Simulation summary

Formula  Space group  System  Method  Remark  Result
alpha-GaN  -  As_N–F_N pair, total magnetic moment 0 μB for q = +2 and 1 μB for q = +1, metastable configuration at q = +2  HISS  one charge is never the lowest (negative U); one vibration describes it poorly; such values missed their lab check  dimensionless Huang–Rhys coupling constant S for the defect relaxing in charge state +2 from its charge +1 geometry 58; accepting-mode phonon energy ħΩ for charge state +2, along the +2/+1 configuration coordinate 25 meV; accepting-mode phonon energy ħΩ for charge state +1, along the +2/+1 configuration coordinate 29 meV; FWHM at 0 K of the luminescence from hole capture by a centre of charge +1 0.48 eV
α-quartz SiO2  P3_221  F_O–H_i pair, total magnetic moment 0 μB for q = +2 and 1 μB for q = +1, metastable configuration at q = +1  DD-r²SCAN  one charge is never the lowest (negative U); the pair isn't bound at some charges; one vibration describes it poorly; such values missed their lab check  dimensionless Huang–Rhys coupling constant S for the defect relaxing in charge state +2 from its charge +1 geometry 85; accepting-mode phonon energy ħΩ for charge state +2, along the +2/+1 configuration coordinate 34 meV; accepting-mode phonon energy ħΩ for charge state +1, along the +2/+1 configuration coordinate 17 meV; FWHM at 0 K of the luminescence from hole capture by a centre of charge +1 0.54 eV
HfZrO4  Pc  vacancy of O next to a vacancy of Zr, on the O site with 2 Hf + 1 Zr neighbours at a mean 2.11 Å, net spin 0 μB at charge +2 and 1 μB at charge +1, in a metastable form at charge +2  DD-r²SCAN  a lower electronic state was found; one vibration describes it poorly; such values missed their lab check  dimensionless Huang–Rhys coupling constant S for the defect relaxing in charge state +2 from its charge +1 geometry 25; accepting-mode phonon energy ħΩ for charge state +2, along the +2/+1 configuration coordinate 45 meV; dimensionless Huang–Rhys coupling constant S for the defect relaxing in charge state +1 from its charge +2 geometry 150; accepting-mode phonon energy ħΩ for charge state +1, along the +2/+1 configuration coordinate 35 meV
cubic GaAs  -  Rh_i, total magnetization (μB): 1 for q = 0, 0 for q = -1  HISS  one vibration describes it poorly; such values missed their lab check  dimensionless Huang–Rhys coupling constant S for the defect relaxing in charge state 0 from its charge -1 geometry 47; accepting-mode phonon energy ħΩ for charge state 0, along the 0/-1 configuration coordinate 9 meV; dimensionless Huang–Rhys coupling constant S for the defect relaxing in charge state -1 from its charge 0 geometry 69; accepting-mode phonon energy ħΩ for charge state -1, along the 0/-1 configuration coordinate 8 meV
zincblende ZnS  -  H_i, total magnetization (μB): 0 for q = +1, 1 for q = 0  HISS  a lower electronic state was found; one charge is never the lowest (negative U); one vibration describes it poorly; such values missed their lab check  dimensionless Huang–Rhys coupling constant S for the defect relaxing in charge state +1 from its charge 0 geometry 130; accepting-mode phonon energy ħΩ for charge state +1, along the +1/0 configuration coordinate 28 meV; accepting-mode phonon energy ħΩ for charge state 0, along the +1/0 configuration coordinate 28 meV
ZnGaInO4  P2/m  F_i–F_i pair, cation-ordered structure, total magnetic moment 0 μB for q = 0 and 1 μB for q = -1, metastable configuration at q = 0  r²SCAN  it has rearranged away from the named sites; one charge is never the lowest (negative U); one vibration describes it poorly; from an extrapolated curve; such values missed their lab check  dimensionless Huang–Rhys coupling constant S for the defect relaxing in charge state 0 from its charge -1 geometry 21; dimensionless Huang–Rhys coupling constant S for the defect relaxing in charge state -1 from its charge 0 geometry 100
h-BN  P6_3/mmc  V_B, total magnetic moment 1 μB for q = -2 and 0 μB for q = -3, metastable configuration at q = -2  r²SCAN  an unsure charge correction; one vibration describes it poorly; such values missed their lab check  dimensionless Huang–Rhys coupling constant S for the defect relaxing in charge state -2 from its charge -3 geometry 36; accepting-mode phonon energy ħΩ for charge state -2, along the -2/-3 configuration coordinate 30 meV; dimensionless Huang–Rhys coupling constant S for the defect relaxing in charge state -3 from its charge -2 geometry 6.6; accepting-mode phonon energy ħΩ for charge state -3, along the -2/-3 configuration coordinate 67 meV; FWHM at 0 K of the luminescence from hole capture by a centre of charge -3 0.36 eV
wurtzite BeO  -  B_Be, total magnetization (μB): 0 for q = +1, 1 for q = 0  r²SCAN  one charge is never the lowest (negative U); one vibration describes it poorly; from an extrapolated curve; such values missed their lab check  dimensionless Huang–Rhys coupling constant S for the defect relaxing in charge state 0 from its charge +1 geometry 44